At the DFT-r2SCAN level, HfTiMoCo (P4mm, No. 99) (at the lattice parameters of HfTiMoPt) shows a density of states within about 0.2 eV of the Fermi energy of 0.895 states/eV per atom, a mean carrier speed at the Fermi energy of 3.740 10⁵ m/s, a near-EF spin polarization of -2.41 % and a maximum atom-resolved spin moment of 1.374 Bohr magnetons. According to DFT-HSE06, NiB4 (R-3m, No. 166) ((0001) biaxial strain, ε = +2%) has a density of states within about 0.2 eV of the Fermi energy of 0.113 states/eV per atom, a strain energy Es of 7.416 meV per atom and an average in-plane stress (tensile positive) of 8.200 GPa. According to AM05, TiAgAl (Immm, No. 71) has a density of states within about 0.2 eV of the Fermi energy of 0.904 states/eV per atom. According to DFT-PBEsol, HfV3P2 (I4mm, No. 107) ((110) biaxial strain, ε = +1.5%) has a density of states within about 0.2 eV of the Fermi energy of 0.834 states/eV per atom, a strain energy Es of 8.850 meV per atom and an average in-plane stress (tensile positive) of 6.634 GPa. At the DFT-HSE06 level, MgScAu2 (P63/mmc, No. 194) shows a density of states within about 0.2 eV of the Fermi energy of 0.465 states/eV per atom. At the AM05 level, SrRhP (P-6m2, No. 187) shows a density of states within about 0.2 eV of the Fermi energy of 0.849 states/eV per atom. According to HISS, NbIrTiAl (F-43m, No. 216) (at the lattice parameters of NbIrCuAl) has a density of states within about 0.2 eV of the Fermi energy of 0.043 states/eV per atom, a near-EF spin polarization of 92.04 % and a maximum atom-resolved spin moment of 1.835 Bohr magnetons. At the optB88-vdW level, ScTiMo4 (F-43m, No. 216) (at the lattice parameters of ScHfMo4) shows a density of states within about 0.2 eV of the Fermi energy of 0.840 states/eV per atom.